monoclinic aluminum orthoniobate
functional: r²SCAN
conduction-band density-of-states effective mass: 3.0 mₑ
effective DOS Nc (T = 300 K): 1.3e+20 cm⁻³
E_CB2 − E_CB1: 0.07 eV
hole eff. mass: 7.2 mₑ
density of states effective mass of holes: 10 mₑ
hole effective density of states (Nv) at 300 K: 8.3e+20 cm⁻³